{"formula": "orthorhombic Cu₄Au₂Ga", "sg": "Cmmm, No. 65", "xc": "r2SCAN", "real permittivity ε′ at 633 nm": -14, "ε2 at 633 nm": 13}
{"formula": "rhombohedral Hf₂GaN", "sg": "R3m, No. 160", "xc": "r2SCAN", "real permittivity ε′ at 633 nm": 2.6, "ε2 at 633 nm": 18}
{"formula": "orthorhombic BaAgIn₂", "sg": "Cmcm, No. 63", "xc": "r2SCAN", "real permittivity ε′ at 633 nm": 1.3, "ε2 at 633 nm": 18}
{"formula": "BaPtP", "sg": "P21/c", "xc": "r²SCAN+rVV10", "real permittivity ε′ at 633 nm": 3.0, "ε2 at 633 nm": 15}
{"formula": "tetragonal Fe₂NiGa", "sg": "I4/mmm, No. 139", "xc": "r2SCAN", "real permittivity ε′ at 633 nm": -6.8, "ε2 at 633 nm": 17}
{"formula": "hexagonal Sc₃RhZn₃Ge₂", "sg": "P6̄2m, No. 189", "xc": "r2SCAN", "real permittivity ε′ at 633 nm": 1.7, "ε2 at 633 nm": 17}
{"formula": "ZrRhAs", "sg": "Pnma", "xc": "r2SCAN", "real permittivity ε′ at 633 nm": 7.1, "ε2 at 633 nm": 24}
{"formula": "tetragonal CaAlSi", "sg": "I4₁md, No. 109", "xc": "r2SCAN", "real permittivity ε′ at 633 nm": 3.4, "ε2 at 633 nm": 13}
{"formula": "Zr2Pd2Al", "sg": "C2/c", "xc": "r2SCAN", "real permittivity ε′ at 633 nm": -5.4, "ε2 at 633 nm": 17}
{"formula": "tetragonal Au₆AlGe", "sg": "I4/mmm, No. 139", "xc": "r2SCAN", "real permittivity ε′ at 633 nm": -13, "ε2 at 633 nm": 23}
{"formula": "tetragonal LaMg₂SnN", "sg": "P4/mmm, No. 123", "xc": "r2SCAN", "real permittivity ε′ at 633 nm": 11, "ε2 at 633 nm": 14}
{"formula": "La2Cu3Al5", "sg": "Ibam", "xc": "r2SCAN", "real permittivity ε′ at 633 nm": 1.6, "ε2 at 633 nm": 18}
{"formula": "hexagonal HfZrGeC", "sg": "P6̄m2, No. 187", "xc": "r2SCAN", "real permittivity ε′ at 633 nm": 3.6, "ε2 at 633 nm": 21}
{"formula": "monoclinic La₂Mg₃Co₂Al", "sg": "Cm, No. 8", "xc": "r2SCAN", "real permittivity ε′ at 633 nm": 3.2, "ε2 at 633 nm": 19}
{"formula": "orthorhombic Sr₃Zn₃Ge₂", "sg": "Cmcm, No. 63", "xc": "r2SCAN", "real permittivity ε′ at 633 nm": 4.3, "ε2 at 633 nm": 17}
{"formula": "tetragonal HfCuBi", "sg": "I4/mmm, No. 139", "xc": "r²SCAN+rVV10", "real permittivity ε′ at 633 nm": -4.8, "ε2 at 633 nm": 22}
{"formula": "tetragonal Ba₂Ga₃Al₅", "sg": "P4̄m2, No. 115", "xc": "r2SCAN", "real permittivity ε′ at 633 nm": 7.0, "ε2 at 633 nm": 33}
{"formula": "monoclinic YCuZn", "sg": "C2/m, No. 12", "xc": "r2SCAN", "real permittivity ε′ at 633 nm": -7.9, "ε2 at 633 nm": 13}
{"formula": "monoclinic Ca₂LaRuC₄", "sg": "C2/m, No. 12", "xc": "r2SCAN", "real permittivity ε′ at 633 nm": 8.9, "ε2 at 633 nm": 9.8}
{"formula": "rhombohedral Ca₃Ag₈Bi", "sg": "R3m, No. 160", "xc": "r2SCAN", "real permittivity ε′ at 633 nm": -10, "ε2 at 633 nm": 15}
{"formula": "cubic MgZrRhIr", "sg": "F4̄3m, No. 216", "xc": "r2SCAN", "real permittivity ε′ at 633 nm": -3.5, "ε2 at 633 nm": 14}
{"formula": "tetragonal Sc₂RuSnC", "sg": "P4/mmm, No. 123", "xc": "r2SCAN", "real permittivity ε′ at 633 nm": 0.51, "ε2 at 633 nm": 13}
{"formula": "trigonal Ce₂PO₂", "sg": "P3̄m1, No. 164", "xc": "r2SCAN", "real permittivity ε′ at 633 nm": 7.4, "ε2 at 633 nm": 9.1}
{"formula": "Ba2Pt4Zn5", "sg": "Fmmm", "xc": "r2SCAN", "real permittivity ε′ at 633 nm": -3.4, "ε2 at 633 nm": 18}
{"formula": "tetragonal TiTa₂Al", "sg": "P4/mmm, No. 123", "xc": "r2SCAN", "real permittivity ε′ at 633 nm": -2.8, "ε2 at 633 nm": 29}
{"formula": "hexagonal La₂Zn₆Ga₃", "sg": "P6̄2m, No. 189", "xc": "r2SCAN", "real permittivity ε′ at 633 nm": 0.72, "ε2 at 633 nm": 26}
{"formula": "tetragonal Ag₃Au₄Sn", "sg": "I4/mmm, No. 139", "xc": "r2SCAN", "real permittivity ε′ at 633 nm": -17, "ε2 at 633 nm": 13}
{"formula": "monoclinic AgCuS₄", "sg": "P2/c, No. 13", "xc": "r2SCAN", "real permittivity ε′ at 633 nm": -0.70, "ε2 at 633 nm": 4.9}
{"formula": "cubic Ru₂ZrAl", "sg": "Fm3̄m, No. 225", "xc": "r2SCAN", "real permittivity ε′ at 633 nm": 13, "ε2 at 633 nm": 20}
{"formula": "rhombohedral Ti₂GaC", "sg": "R3m, No. 160", "xc": "r2SCAN", "real permittivity ε′ at 633 nm": 5.1, "ε2 at 633 nm": 18}
{"formula": "rhombohedral LaNiPdAl", "sg": "R3m, No. 160", "xc": "r2SCAN", "real permittivity ε′ at 633 nm": -4.3, "ε2 at 633 nm": 17}
{"formula": "tetragonal NiRh₃Pt₄", "sg": "I4/mmm, No. 139", "xc": "r2SCAN", "real permittivity ε′ at 633 nm": -24, "ε2 at 633 nm": 28}